Calculated properties

the gas-phase ion-pair formation e⁻ + TaF5(AsH3) → TaF4(AsH3)⁺ + F⁻ + e⁻ / CCSD(T)//ωB97X-D3(BJ) (remark: not checked against measurements) / thermochemical threshold at 0 K 9.50 eV
PbZr<sub>0.5</sub>Ti<sub>0.5</sub>O<sub>3</sub>(001) thin-film capacitor (polar tetragonal P4mm phase) with VN(001) electrodes at zero bias (short circuit), 17 cation planes thick, ending in PbO, ordered alloy, rock-salt VN strained to fit the film, abrupt single-domain model / RPBE on r2SCAN+rVV10 geometries (remark: not checked against measurements; carriers spilled into the film in r2SCAN+rVV10, so barriers and fields reflect a pinned band edge, not the interface) / electric field in the film perpendicular to the interfaces (positive in the polarisation direction) 1.7 MV/cm
lanthanum-doped Hf<sub>0.25</sub>Zr<sub>0.75</sub>O<sub>2</sub> in the polar Pca2_1 phase, La on 6.25% of cation sites with compensating V_O on 1.56% of O sites, zero stress, single Zr<sub>23</sub>Hf<sub>7</sub>La<sub>2</sub>O<sub>63</sub> SQS, single domain, axis 1 ∥ long axis, axis 3 ∥ P (fluorite reference) / r2SCAN meta-GGA (remark: not checked against measurements) / C44 82 GPa / C55 72 GPa / C66 105 GPa
gaseous Sn(CH3O)4 / ωB97X-D3(BJ) / μ 0.01 D
amorphous In-Ga-Zn-O (In:Ga:Zn = 2:3:1), O atom (bonded to 3 Ga; 3.72 Å from the defect) at interstitial H (charge +1; as a hydroxyl; nearest metals Ga at 2.4 Å, Ga at 2.6 Å, In at 2.7 Å, Ga at 2.8 Å and Ga at 3.0 Å) / r2SCAN meta-GGA (remark: not checked against measurements; a learned potential made the glass; without the cell's charged background, about 0.2 eV higher per unit of positive charge; with the core hole its sign may differ) / ΔE<sub>B</sub>(O 1s, initial state) with respect to the pristine-film O average 0.24 eV / initial-state ΔBE(O 1s) vs. the same atom without the defect 0.07 eV
TiO<sub>2</sub> in non-crystalline form, reaction Ti-O + HCl → Ti-Cl + H-O of one molecule with one Ti-O bond, one site selected for a low-lying transition state and product, d(Ti–O) = 2.08 Å, ∠Ti–O–Ti = 143°, attacked Ti with 5 O neighbors, leaving O with 2 Ti / r2SCAN+rVV10 (remark: a learned potential made the glass; the molecule falls apart with no barrier; the attacked bond doesn't fully break) / calculated band gap E<sub>g</sub> of the simulation cell (Γ point, product) 2.77 eV
α-cristobalite SiO<sub>2</sub>(101) surface with 4.9 single silanol groups/nm², reaction O-W(NtBu)2(NMe2)* + H2O → O-W(NtBu)(NHtBu)(NMe2)(OH)* (addition across a double bond; following O-H* + W(NtBu)2(NMe2)2 → O-W(NtBu)2(NMe2)* + HNMe2; the grafted W is bonded to one O of the surface), simulation cell of area 1.63 nm² / HSE06-D3(BJ)//r2SCAN+rVV10 / calculated thin-slab band gap including surface states before the reaction 5.08 eV / pre-reaction HOMO level of the slab relative to E<sub>vac</sub> -6.15 eV / E<sub>LUMO</sub> of the slab vs. vacuum (before the step) -1.07 eV / calculated thin-slab E<sub>g</sub> at the TS including surface states 3.87 eV / calculated thin-slab E<sub>g</sub> including surface states in the adsorbed-product state 4.00 eV
two H sitting in one O vacancy of amorphous In-Ga-Zn oxide having In:Ga:Zn = 3:1:2 / HSE06 hybrid DFT (remark: a learned potential made the glass; not checked against measurements) / standard deviation of the minimum single-jump activation energy across sites (H hopping among metals, charge 0) 0.22 eV